LDA+U predicts that Ag2 Ba2 O2 Se2 Zn1 (space group I4/mmm, #139) has a hole mass (harmonic mean over directions) of 0.272 m_e. HSE06+D3 gives Cl2 O1 (space group I41/amd, #141) (at 2 gigapascals) (remark: doubtful) a hole mass (harmonic mean over directions) of 2.168 m_e. MVS predicts that Ca5 P8 (space group C2/m, #12) (biaxial ε∥ = +2%, (001) plane) has a hole mass (harmonic mean over directions) of 0.779 m_e. DFT-r2SCAN predicts that Ga2 Mg1 N4 Si1 (space group I-42m, #121) has a hole mass (harmonic mean over directions) of 0.971 m_e, a shear modulus (Hill average) of 111.8 GPa, a Young's modulus (Hill average) of 281.5 GPa, an elastic constant C11 of 300.9 GPa and an elastic constant C12 of 135.9 GPa. rVV10 gives Br5 C7 N1 (space group Pc, #7) (remark: doubtful) a hole mass (harmonic mean over directions) of 1.838 m_e. DFT (LDA) gives Cl16 Ge3 Sn3 (space group P1, #1) (uniaxially strained by +3% along [100]) a hole mass (harmonic mean over directions) of 1.263 m_e. rMGGAC gives C6H12N2Te4 (space group P-1, #2) a hole mass (harmonic mean over directions) of 0.962 m_e and a median energy of the optical transitions of 4.939 eV. DFT-PBEsol gives SrHOF (space group P63mc) (remark: doubtful: two programs disagree under PBEsol) a hole mass (harmonic mean over directions) of 6.778 m_e. TASK gives S1 Se5 Sn1 Zr2 (space group P3m1, #156) a hole mass (harmonic mean over directions) of 0.358 m_e. DFT-PBEsol predicts that chalcostibite CuSbS2 (uniaxially strained by -1.2% along [010]) has a hole mass (harmonic mean over directions) of 2.461 m_e, an energy relative to the unstrained cell of 0.823 meV/atom and a uniaxial stress, positive in tension of -1.031 GPa. DFT-r2SCAN gives NaAu3ZrTe4 (space group P-42m) (-2.4% biaxial strain in the (100) plane) a hole mass (harmonic mean over directions) of 0.574 m_e, an energy relative to the unstrained cell of 6.857 meV/atom and a mean in-plane stress, positive in tension of -1.516 GPa. rVV10 predicts that C6H4BrNO3 (space group P21/c) (at 1 GPa) has a hole mass (harmonic mean over directions) of 1.262 m_e. DFT-PBEsol predicts that Li2 S6 Si1 Tl2 (space group Cc, #9) has a hole mass (harmonic mean over directions) of 1.105 m_e, a shear modulus (Hill average) of 15.35 GPa, a Young's modulus (Hill average) of 38.55 GPa, a Poisson's ratio (Hill average) of 0.256 and a longitudinal speed of sound in a polycrystal of 3.262 km/s. AM05 predicts that Br1 Cl4 In1 K4 (space group Cm, #8) (+2.4% equibiaxial strain in (001), other strain components zero) has a hole mass (harmonic mean over directions) of 1.090 m_e. DFT (LDA) predicts that Ge1 H4 (space group I-43m, #217) (remark: doubtful) has a hole mass (harmonic mean over directions) of 1.273 m_e. DFT (LDA) gives C5 Fe1 Te5 (space group C2/c, #15) a hole mass (harmonic mean over directions) of 0.614 m_e. DFT-PBEsol gives S3 Sb2 (space group R-3c, #167) (at the lattice parameters of Sb2Se3) a hole mass (harmonic mean over directions) of 0.182 m_e. rev-vdW-DF2 gives Hf1 S4 Se6 Sn4 (space group P3m1, #156) a hole mass (harmonic mean over directions) of 0.733 m_e. TASK predicts that C16H11BrO (space group P21/c, #14) (at 2 gigapascals) has a hole mass (harmonic mean over directions) of 3.240 m_e. DFT-r2SCAN predicts that MgCd5ZnTe7 (space group R3m) (+2% uniaxial strain along [11-20], other dimensions held) has a hole mass (harmonic mean over directions) of 0.284 m_e, an energy relative to the unstrained cell of 2.345 meV/atom and a uniaxial stress, positive in tension of 1.231 GPa. r2SCAN+rVV10 gives C18H4F4N4S4 (space group P-1) (at 2 GPa) a hole mass (harmonic mean over directions) of 1.338 m_e. mBEEF gives Al2 As5 Ga1 In2 (space group I-4m2, #119) a hole mass (harmonic mean over directions) of 0.161 m_e. DFT-PBEsol predicts that C1 Se8 Si3 (space group C2, #5) has a hole mass (harmonic mean over directions) of 1.027 m_e, a shear modulus (Hill average) of 6.81 GPa, a Young's modulus (Hill average) of 18.05 GPa, a Poisson's ratio (Hill average) of 0.326 and a longitudinal speed of sound in a polycrystal of 2.742 km/s. DFT-PBEsol gives Al1 Lu2 O6 Sc1 (space group C2/m, #12) ([010] axis strained by +3%, remaining dimensions unchanged) a hole mass (harmonic mean over directions) of 1.303 m_e, an energy relative to the unstrained cell of 9.217 meV/atom and a uniaxial stress, positive in tension of 8.732 GPa.